Simulation summary

Q: What does PBEsol+SOC give for trigonal BaSi2 (P-3m1) (-0.75% biaxial strain in the (11-20) plane)?
A: The D(E) averaged from about 0.2 eV below to about 0.2 eV above EF is 0.339 states/eV per atom and the mean Fermi velocity ⟨vF⟩ is 5.553 10⁵ m/s.

Task: estimate the PBEsol result for SrPtAs (P-6m2).
Answer: D(E) averaged from about 0.2 eV below to about 0.2 eV above EF 0.492 states/eV per atom, mean Fermi velocity ⟨vF⟩ 5.856 10⁵ m/s, direction-averaged Drude plasma frequency 4.778 eV, free-carrier plasma energy in the ab plane 5.630 eV, Drude plasma frequency for light polarized along c 2.260 eV and ρ × λ (directional average) 14.90 10⁻¹⁶ Ω m²

Task: estimate the r2SCAN result for Ba2IrO4 (I4/mmm) ((110)-plane biaxial strain: +0.5%).
Answer: D(E) averaged from about 0.2 eV below to about 0.2 eV above EF 0.507 states/eV per atom, strain-induced change in total energy 0.519 meV/atom and average in-plane stress (tensile positive) 1.050 GPa

Task: estimate the r2SCAN result for AlNiCu (Imma).
Answer: D(E) averaged from about 0.2 eV below to about 0.2 eV above EF 0.481 states/eV per atom and ρ × λ (directional average) 11.11 10⁻¹⁶ Ω m²

Q: What does PBEsol give for Si5C3 (R3m)?
A: The D(E) averaged from about 0.2 eV below to about 0.2 eV above EF is 0.208 states/eV per atom.

Q: What does HSE06 give for AgCuSn2 (P4/mmm) (remark: doubtful)?
A: The D(E) averaged from about 0.2 eV below to about 0.2 eV above EF is 0.294 states/eV per atom and the mean Fermi velocity ⟨vF⟩ is 10.53 10⁵ m/s.

Task: estimate the r2SCAN result for Ti3Ir2NiGa3 (P-62m).
Answer: D(E) averaged from about 0.2 eV below to about 0.2 eV above EF 0.216 states/eV per atom

Task: estimate the HSE06+D3(BJ) result for Ti2TaS5Se (P3m1) (at a pressure of 3 GPa).
Answer: D(E) averaged from about 0.2 eV below to about 0.2 eV above EF 0.228 states/eV per atom

Q: What does LDA give for V4Ni (C2/m)?
A: The D(E) averaged from about 0.2 eV below to about 0.2 eV above EF is 1.140 states/eV per atom.

Task: estimate the AM05 result for V3HfCN3 (I4mm) (in the Ti3HfCN3 lattice).
Answer: D(E) averaged from about 0.2 eV below to about 0.2 eV above EF 0.852 states/eV per atom, DOS spin polarization near EF 11.01 % and largest atomic spin magnetic moment 0.323 μ_B

Q: What does r2SCAN+D3(BJ) give for ordered Zr0.5Hf0.5N (Pmmn)?
A: The D(E) averaged from about 0.2 eV below to about 0.2 eV above EF is 0.298 states/eV per atom.

Q: What does TM give for MgGe5 (P-62m)?
A: The D(E) averaged from about 0.2 eV below to about 0.2 eV above EF is 0.424 states/eV per atom.